Calculated properties

compound & system & method & remark & isotropic Sn-119 hyperfine coupling of the atom with the most spin (charge state +1) [MHz] \\
\hline
substitutional Sn on an In site with added H near the amorphous Al2O3/amorphous In3GaZn2O8 interface & at a depth of 0.0 Å in amorphous Al2O3 from interface 1 & HSE06 & one site in one model; this method missed its lab check & -15811.1 \\